formula; symmetry; case; functional; remark; result
platinum; Fm-3m; free-standing 1.13 nm thick (111) film, slab of 5 atomic layers, ordered Cl adlayer (7.5 atoms/nm²) on the top surface, 300 K, transport along [1-21]; RPBE on rescaled PBEsol geometries; "not checked against measurements; the adsorbed atoms are so close that they probably repel and overlap"; "G_ball/W 21.7 G₀/nm; conductance per unit cross-section in the ballistic limit 1.46 ×10¹⁵ S/m²; area-normalized ballistic conductance relative to bulk 0.716; bulk-normalized conductivity (CRTA, same τ as bulk) 0.472; ballistic conductance ratio G/G_clean (same crystallographic direction) 0.832"
zirconium trialuminide; I4/mmm; free-standing 1.08 nm thick (001) film, D0₂₃ structure, 7 atomic layers, Al-terminated on both faces with the cut 2.14 Å above the next Al/Zr layer, 300 K, current along [010]; PBEsol on rescaled r2SCAN geometries; not checked against measurements; "G_ball/W 7.99 G₀/nm; conductance per unit cross-section in the ballistic limit 0.577 ×10¹⁵ S/m²; area-normalized ballistic conductance relative to bulk 1.31; bulk-normalized conductivity (CRTA, same τ as bulk) 1.17"
molybdenum phosphide; P-6m2; free-standing 3.02 nm thick (0001) film, 19 atomic planes, Mo termination on each side, ordered N adsorption on the top surface at 5.5 atoms nm⁻², [1-100] transport at 300 K; PBEsol + non-self-consistent spin-orbit coupling on rescaled r2SCAN geometries; not checked against measurements; "G_ball/W 20.2 G₀/nm; conductance per unit cross-section in the ballistic limit 0.523 ×10¹⁵ S/m²; area-normalized ballistic conductance relative to bulk 0.844; bulk-normalized conductivity (CRTA, same τ as bulk) 0.540; ballistic conductance ratio G/G_clean (same crystallographic direction) 0.841"
Al3Pd2; P-3m1; free-standing 1.17 nm thick (10-10) film, 10 atomic layers, Al-terminated on both sides, T = 300 K, transport along [0001]; RPBE on rescaled r2SCAN geometries; not checked against measurements; "G_ball/W 5.37 G₀/nm; conductance per unit cross-section in the ballistic limit 0.351 ×10¹⁵ S/m²; area-normalized ballistic conductance relative to bulk 0.770; bulk-normalized conductivity (CRTA, same τ as bulk) 0.612"